Relaxed structures from a DFT study of Ru(CH2CHCHCH2)(PhEt) adsorbed on Ru(0001)

They can include metastable forms and reference structures, such as a clean host or a free molecule. Learned potentials proposed many of the starting structures, and made any amorphous part.

A slab (C12H16Ru101), relaxed in rev-vdW-DF2 with the first 50 atoms held:
129
Lattice="13.5531 0 0 -6.7765 11.7373 0 0 0 25" pbc="T T F"
Ru 0 1.565 6
Ru 2.711 1.565 6
Ru 5.421 1.565 6
Ru 8.132 1.565 6
Ru 10.842 1.565 6
Ru -1.355 3.912 6
Ru 1.355 3.912 6
Ru 4.066 3.912 6
Ru 6.777 3.912 6
Ru 9.487 3.912 6
Ru -2.711 6.26 6
Ru 0 6.26 6
Ru 2.711 6.26 6
Ru 5.421 6.26 6
Ru 8.132 6.26 6
Ru -4.066 8.607 6
Ru -1.355 8.607 6
Ru 1.355 8.607 6
Ru 4.066 8.607 6
Ru 6.776 8.607 6
Ru -5.421 10.955 6
Ru -2.711 10.955 6
Ru 0 10.955 6
Ru 2.711 10.955 6
Ru 5.421 10.955 6
Ru 1.355 0.782 8.138
Ru 4.066 0.782 8.138
Ru 6.777 0.782 8.138
Ru 9.487 0.782 8.138
Ru 12.198 0.782 8.138
Ru 0 3.13 8.138
Ru 2.711 3.13 8.138
Ru 5.421 3.13 8.138
Ru 8.132 3.13 8.138
Ru 10.843 3.13 8.138
Ru -1.355 5.477 8.138
Ru 1.355 5.477 8.138
Ru 4.066 5.477 8.138
Ru 6.777 5.477 8.138
Ru 9.487 5.477 8.138
Ru -2.711 7.825 8.138
Ru 0 7.825 8.138
Ru 2.711 7.825 8.138
Ru 5.421 7.825 8.138
Ru 8.132 7.825 8.138
Ru -4.066 10.172 8.138
Ru -1.355 10.172 8.138
Ru 1.355 10.172 8.138
Ru 4.066 10.172 8.138
Ru 6.777 10.172 8.138
Ru -0.005 1.565 10.272
Ru 2.715 1.571 10.279
Ru 5.422 1.564 10.275
Ru 8.125 1.566 10.281
Ru 10.845 1.564 10.273
Ru -1.355 3.908 10.275
Ru 1.352 3.913 10.272
Ru 4.071 3.906 10.269
Ru 6.773 3.91 10.273
Ru 9.487 3.915 10.274
Ru -2.708 6.26 10.272
Ru -0.004 6.258 10.275
Ru 2.698 6.271 10.262
Ru 5.422 6.262 10.252
Ru 8.142 6.266 10.265
Ru -4.059 8.616 10.283
Ru -1.356 8.606 10.281
Ru 1.352 8.615 10.283
Ru 4.066 8.607 10.268
Ru 6.773 8.607 10.28
Ru -5.423 10.955 10.271
Ru -2.711 10.957 10.267
Ru 0.002 10.957 10.262
Ru 2.71 10.957 10.274
Ru 5.421 10.956 10.274
Ru 1.349 0.772 12.335
Ru 9.495 0.773 12.338
Ru 12.197 0.78 12.346
Ru 0.002 3.126 12.341
Ru 2.677 3.111 12.338
Ru 8.165 3.106 12.341
Ru 10.84 3.128 12.339
Ru -1.356 5.472 12.342
Ru 1.308 5.475 12.327
Ru 9.534 5.459 12.324
Ru -2.693 7.832 12.336
Ru 0.004 7.825 12.341
Ru 2.662 7.846 12.333
Ru 8.174 7.855 12.344
Ru -4.056 10.192 12.333
Ru -1.354 10.154 12.332
Ru 1.356 10.182 12.336
Ru 4.061 10.187 12.337
Ru 6.774 10.203 12.335
Ru 4.014 0.762 12.38
Ru 6.827 0.762 12.386
Ru 3.998 5.49 12.365
Ru 6.837 5.485 12.383
Ru 5.423 7.812 12.371
Ru 5.418 3.198 12.471
Ru 5.407 1.569 14.403
C 5.388 4.195 14.45
H 8.165 8.005 14.415
C 4.149 5.001 14.498
C 6.642 4.975 14.532
C 4.187 6.427 14.483
C 5.435 7.182 14.477
C 6.669 6.4 14.553
H 3.279 6.964 14.786
H 7.53 4.447 14.895
H 3.243 4.51 14.865
H 8.779 6.412 14.965
C 7.916 7.093 15.044
H 5.421 8.137 15.013
H 5.37 3.367 15.24
H 7.825 0.218 15.338
H -0.433 10.877 15.288
H -2.571 11.012 15.306
H 2.871 0.527 15.414
C 6.744 0.14 15.471
C 3.936 0.313 15.513
C 6.119 1.017 16.396
C 4.693 1.101 16.419
C 7.799 7.626 16.479
H 7.021 8.397 16.566
H 8.753 8.069 16.797
H 6.702 1.756 16.953
H 4.221 1.901 16.995
H 7.55 6.804 17.168
